{"compound": "low-cristobalite SiO2 (101) facet terminated by single silanols at 4.9/nm²", "system": "C atom (in C6H17N3Sn; bonded to 2 H and N) of the adsorbed product of the step O-Sn(NMe2)3* + H → O-Sn(NMe2)2(NMeCH2)* + H2 (earlier: Sn(NMe2)4 binds at O-H and loses NMe2 as HNMe2), at a coverage of 0.61/nm²", "method": "HSE06 ΔSCF on r2SCAN+rVV10 geometries", "remark": "its lab check passed, but had no case like this; the product may have lower forms; about the mean of a spin-split line", "binding energy E_b of the carbon 1s level with respect to the vacuum level of the surface without adsorbates (calibrated to one measured line) [eV]": 290.46}